Computed values

formula; space group; system; functional; remark; result
KNO2; P21/c; (001) surface, 16.8 Å film; LDA; -; calculated band gap 2.4 eV
Ca2VO4; Pbam; (010) surface, 9.2 Å film; r²SCAN; -; surface energy 1.4 J/m2
Bi2Se3O10; C2/c; Ni dopant on a Se site (3-fold site), site fraction 1/6; mBEEF; doubtful: it includes the strain energy of another functional's geometry; substitution energy 2.7 eV
BiLiCs2; Cmcm; Sn dopant on a Bi site, site fraction 1/8; r²SCAN; -; "lattice constant a 11.84 Å; lattice constant b 9.067 Å; lattice constant c 6.897 Å; mean distance from the doped site to its 2 nearest neighbours 2.793 Å; change in volume per atom 0.353 %"
Nb2Ti5; C2/c; (001) surface, 5.4 Å thick film; HSE; doubtful: it includes the strain energy of another functional's geometry; surface energy 2.2 J/m2
IrFe2; C2/m; -; GGA-PBEsol; doubtful: it relaxed to a cell whose proportions differ from the given one's by over 8%; net moment 1.5 μB/atom
AlCuNiZr; F-43m; (110) surface, 4.3 Å thick film; HSE; -; calculated smallest direct gap 0.517 eV
Al4GaIn2P7; Cm; Si dopant on an Al site (site 4 of 4), site fraction 1/8; HSE; -; "calculated widest gap near the Fermi level 1.986 eV; calculated gap between filled and empty levels 0.000 eV"